[PET-OMAD-S (machine-learned potential)] AlPtMo6 (Pm-3), silicon substitutional on aluminum, 1 of 4 replaced: ΔE_sub = -0.51 eV
[PBE] ZnMgO2, (110)-oriented slab, thickness ≈ 8 Å, indexed as {100} in the underlying cubic cell: valence band maximum below the vacuum level = 4.47 eV
[LDA] Cd3SeS2 (Cmc21), (110) surface, 12.6 Å film: calculated direct gap Eg,dir = 1.350 eV
[PBEsol] CdSnSbBi (R3m), (11-20) face, film thickness 7.0 Å: WF = 4.61 eV
[LDA] hexagonal close-packed palladium, (10-10) face, film thickness 7.1 Å (remark: doubtful: the cells may differ in a second way, such as a distortion that only some of them made, so their differences needn't come from the stated change): density of electronic states g(E) within roughly 0.2 eV on either side of the Fermi level = 1.972 states/eV per atom
[r2SCAN+SOC] Ag3Cu3AlSn (Pm): density of electronic states g(E) within roughly 0.4 eV on either side of the Fermi level = 0.269 states/eV per atom
[LDA] AlGa2AsSb2 (P3m1) (remark: doubtful: it includes the strain energy of another functional's geometry): formation energy = -0.16 eV per atom
[PBE] zinc tin nitride (R3m), neutral vacant zinc site, 28 atoms per supercell (remark: doubtful): M_tot per cell = 1.926 μ_B
[SevenNet-0 (machine-learned potential)] HgMgSe2 (R3m): formation energy = -0.71 eV per atom
[PBE] VTi4CN4 (R3m), oxygen substitutional on nitrogen (site 3 of 4), x_O = 25% (remark: doubtful): highest spin moment of any atom = 1.363 μ_B
[PBEsol] NbTi3CN3 (R3m), manganese substitutional on titanium (site 1 of 3), 1 of 12 replaced (remark: doubtful): ΔE_sub = 3.66 eV
[MS2] Cd3MgS2Se2 (Cmm2), neutral Cd interstitial, 32-atom cell, from the pure elements (remark: doubtful: it includes the strain energy of another functional's geometry): E_form = 2.66 eV